[r2SCAN+rVV10] NH3(ads) on clean Ru(0001), associative (non-dissociative) adsorption at 0.99 nm⁻²: net atoms-in-molecules (Bader) charge on the adsorbate = 0.13 e, adsorption-induced work function change = -0.85 eV
[rev-vdW-DF2] CCCHCHCCO/Mo(111): net QTAIM charge on the adsorbate = -3.16 e, ΔΦ (after minus before adsorption) at one adsorbate per 1.2 nm² = 0.11 eV, largest harmonic frequency of the adsorbed species = 3056 cm^-1
[r2SCAN+rVV10] BMe3 adsorbed on α-quartz SiO2(0001) with 9.7 geminal silanols per nm², associative (non-dissociative) adsorption at 0.70 nm⁻²: net atoms-in-molecules (Bader) charge on the adsorbate = -0.01 e, vacuum energy level shift on adsorption = 0.01 eV
[rev-vdW-DF2] CH on Rh(111) with 11.9 preadsorbed O atoms per nm², slab cell with a surface area of 1.01 nm²: net QTAIM charge on the adsorbate = -0.14 e, work function change upon adsorption, ΔΦ = -0.34 eV, largest harmonic frequency of the adsorbed species = 3011 cm^-1